Simulation summary

Calculations on the (010) surface plane of monoclinic Al₃InP₃As (Cm) (7.9-Å-thick slab) with LDA (remark: doubtful: it includes the strain energy of another functional's geometry) yield a surface energy per unit area of 0.95 J m-2.

Calculations on a neutral vanadium vacancy in cubic RhVSb (F4̄3m) (24-atom host supercell, chemical potentials taken from the elemental phases) with PET-OMat-S (machine-learned potential) yield an E_form of 0.33 eV.

With SOGGA, we obtain for indium at the silicon position in monoclinic Cu₂SiS₃ (Cc) (sublattice concentration 1/6) (remark: doubtful: it includes the strain energy of another functional's geometry) a ΔE_sub of 0.65 eV.

With HSEsol, we obtain for triclinic PdSi₇O₁₆ (P1) (middle dopant pair) (remark: doubtful: it includes the strain energy of another functional's geometry) an energy change ΔE on forming the pair from isolated defects of 0.052 eV.

With DD-PBE0, we obtain for barium at the rubidium position (5-fold site) in monoclinic RbSO₂H (C2/m) (sublattice concentration 1/8) a calculated width of the largest electronic gap close to E_F of 3.880 eV, a calculated HOMO-LUMO energy gap ΔE_HL of 3.880 eV, a M_tot per cell of 1 μB and a maximum spin magnetic moment on a single atom of 0.385 μB.

Calculations on the (001) surface of Mn6FeCo5 (Immm) (11.9 Å film) with MEAM (force field) yield a surface energy per unit area of 1.64 J m-2.

Calculations on neutral antisite beryllium on the lithium sublattice in hexagonal BeLiAs (P6₃mc) (72-site supercell) with HSE yield a calculated width of the largest electronic gap close to E_F of 0.421 eV, a calculated HOMO-LUMO energy gap ΔE_HL of 0.421 eV, a M_tot per cell of 1 μB and a maximum spin magnetic moment on a single atom of 0.215 μB.

Calculations on a neutral scandium vacancy in hexagonal Rh₂Sc₃Mg₃ (P6̄2m) (24-site supercell) with r2SCAN+SOC yield a density of states N(E) averaged over approximately E_F ± 0.4 eV of 0.668 states/eV per atom.

With HSE, we obtain for a neutral scandium vacancy (7-fold site) in orthorhombic Sc₂SiS (Cmcm) (32-atom host supercell, chemical potentials taken from the elemental phases) (remark: doubtful: it includes the strain energy of another functional's geometry) an E_form of 2.99 eV.

Calculations on monoclinic niobium oxide dibromide (C2) with MACE-MPA-0+D3(BJ) (machine-learned potential) yield an enthalpy of formation of -1.78 eV per atom.

Calculations on a neutral tungsten vacancy in hexagonal RuWHfC (P6̄m2) (32-site supercell) with r²SCAN yield a density of states N(E) averaged over approximately E_F ± 0.4 eV of 0.552 states/eV per atom.

With r2SCAN+rVV10, we obtain for V substituting for W in WMo2Se2Te4 (P-6m2) (1 in 4) a ΔE_sub of -0.65 eV.

Calculations on the (100) surface plane of tetragonal PdCa₂H₄ (I4/mmm) (5.3-Å-thick slab) with PET-OMAD-S (machine-learned potential) yield a surface energy per unit area of 1.02 J m-2.

Calculations on the (110) surface of VMo (Pm-3m) (12.9 Å film) with WC yield a density of states N(E) averaged over approximately E_F ± 0.2 eV of 0.905 states/eV per atom.

Calculations on Bi substituting for S in Rb3KS2 (P-4m2) (1 in 8) with SCAN0 (remark: doubtful) yield a calculated width of the largest electronic gap close to E_F of 1.752 eV.

Calculations on the (010) surface of K2MgH3F (Immm) (10.1 Å film) with r²SCAN yield a surface energy per unit area of 0.43 J m-2.